Calculated properties

trigonal CdTiTeO6 (11-20) (space group #149), 7.7 Å thick film
functional: DFT-HSE06
calculated E_gap: 3.59 eV

Cu2Au2In5Sn3 (space group Fmm2)
functional: HSE12s
calculated E_gap: 0.00 eV

tetragonal Ti3Au5 (110) (space group #123), 12.0 Å thick film
functional: DFT-r2SCAN
calculated E_gap: 0.00 eV

tetragonal ZnO (zinc oxide) (space group #87), (110) facet, 11.6 Å thick film
functional: WC
calculated E_gap: 1.44 eV
measured: bulk ZnO (phase not stated): band gap 3.37 eV (intrinsic ZnO)

tetragonal Ba2InO3Cl (space group #129)
functional: DFT-r2SCAN
calculated E_gap: 2.65 eV

monoclinic K3LaF6 (010) (space group #12), 6.7 Å thick film
functional: DFT-HSE06
calculated E_gap: 7.18 eV

orthorhombic ordered Hf0.5Zr0.5Zn2 (100) (space group #71), 6.4 Å thick film
functional: r2SCAN+SOC
calculated E_gap: 0.00 eV

orthorhombic Cr2Pd6Ni (space group #69)
functional: DFT-HSE06
remark: not the ground state
calculated E_gap: 0.00 eV